DFT results

* (La, Al) co-substituted perovskite BaTiO₃ (3 La on Ba sites and 3 Al on Ti sites per 8 formula units), one quasi-random cell, stress-free, space group Cm, pseudocubic axes a ≤ b ≤ c, single domain at 0 K and fixed strain: DFT (PBEsol) (remark: the same calculation in r2SCAN+rVV10 missed its lab check; a very soft mode makes the permittivity uncertain along one axis; functionals disagree over twofold along one direction; the cell is polar, so this may be a frozen ferroelectric's response) mean static permittivity 274, static permittivity along a 68.2, static permittivity along b 376, static permittivity along c 376
* hydroxylated monoclinic HfO2(-111), with 2.3 terminal OH and 2.3 bridging OH per nm², reaction O-H* + InCp → O-In* + CpH (first ligand exchange), 1.31 nm² cell: transition-state theory on r²SCAN+rVV10 (remark: this method missed its lab check on barriers; other bonds change too) log10 of the rate constant of crossing the barrier in s⁻¹ (from the adsorbed state, 300 °C) 7.9, log10 of the rate constant of crossing the barrier in s⁻¹ (from the adsorbed state, 400 °C) 8.7
* A-type La₂O₃, point defect Co_La, charge -2, spin 1, about C1 symmetry, nucleus: La with 7 O at 2.36 to 2.74 Å and 1 Co at 3.08 Å, 3.08 Å from the atom with the most spin: PBEsol on HSE06 geometries (remark: hardly checked against measurements for such a metal; the isotropic part lacks core polarization) isotropic ¹³⁹La hyperfine coupling a -3.64 MHz, axial ¹³⁹La hyperfine coupling b (A∥ = a + 2b) -0.54 MHz
* O-covered Ir(111) (0.25 ML, fcc sites, 2×2), surface O atom (bonded to 3 Ir, and to Al of the adsorbate; 0.1 Å above the adsorbate-free surface's top heavy atom) beside intact adsorbed Al(NMe2)3, coverage 0.98 per nm²: r²SCAN on r²SCAN+rVV10 geometries Bader charge of O (ground state) -1.17 e, Bader charge of O (with the core hole, counting its charge) -0.81 e